Simulation summary

Fd-3m Ge(110) on P-4m2 AlInAs2(100) [zincblende (110)] | HSE06 hybrid DFT (remark: not checked against measurements) | valence band offset of Ge with respect to AlInAs2 0.73 eV | conduction band offset of Ge with respect to AlInAs2 0.03 eV
MoSi2 deposited on Si(001), with interfacial Ir | r2SCAN meta-GGA | interfacial energy 1.29 J/m²
ScNi2Ga deposited on InP(110) | r2SCAN with HSE06 band edges (remark: this method failed its lab check) | n-SBH 0.07 eV | p-SBH 1.27 eV
Ta3In/a-SiO2 | r2SCAN with HSE06 band edges (remark: a learned potential made the glass; doubtful) | p-SBH 5.142 eV
cubic MgAl2O4(100) covered by cubic PbS(100) | r2SCAN+rVV10 | shortest interatomic distance across the interface 2.27 Å
Fm-3m MnS(100) on I41/a CaWO4(001) | r2SCAN+rVV10 with HSE06 band edges | valence band offset of MnS with respect to CaWO4 3.67 eV | conduction band offset of MnS with respect to CaWO4 0.91 eV
crystalline TaAlC2/a-HfO2, interfacial oxygen 4.5 nm⁻² | r2SCAN meta-GGA (remark: a learned potential made the glass; this method failed its lab check) | effective metal work function 3.688 eV
FeGe deposited on AlN(000-1) | r2SCAN with HSE06 band edges (remark: this method failed its lab check) | n-SBH 1.75 eV | p-SBH 3.86 eV
columbite CaNb2O6(110)/tetragonal CaHCl(001) | r2SCAN+rVV10 with HSE06 band edges | valence band offset of CaNb2O6 with respect to CaHCl -1.42 eV | conduction band offset of CaNb2O6 with respect to CaHCl -1.06 eV
NbSi2 on InP(001) | r2SCAN meta-GGA | interfacial energy 1.30 J/m²
α-In2Se3 monolayer (octahedral In down) contacted by CuZn(110) | r2SCAN+rVV10 with HSE06 band edges (remark: the sheet didn't stay whole; this method failed a lab check: a barrier's change between two contacts, against spectra) | n-SBH -0.363 eV | p-SBH 1.90 eV
hexagonal Ru(0001) covered by orthorhombic Si2N2O(110) | r2SCAN+rVV10 (remark: this method missed its lab check) | film-normal component of the film material's bulk static dielectric tensor 5.92 | bulk high-frequency dielectric constant of the film material along the film normal 3.20
HfH2 deposited on AlGaN2(0001) | r2SCAN meta-GGA | interfacial energy 1.06 J/m²
triclinic HfZrO4(001) [baddeleyite (001)] covered by cubic BaTe(100) | r2SCAN+rVV10 | ideal work of separation 0.96 J/m² | shortest interatomic distance across the interface 2.61 Å | interfacial dipole shift -1.08 eV
tetragonal AgInS2(101)/tetragonal MgSiAs2(101), coincidence cell 2 | r2SCAN+rVV10 with HSE06 band edges (remark: this method missed its lab check) | valence band offset of AgInS2 with respect to MgSiAs2 0.02 eV | conduction band offset of AgInS2 with respect to MgSiAs2 -0.28 eV
monoclinic As2Te3(001) covered by hexagonal Zr5Ge3(0001) | r2SCAN+rVV10 | shortest interatomic distance across the interface 2.62 Å | interfacial dipole shift -1.41 eV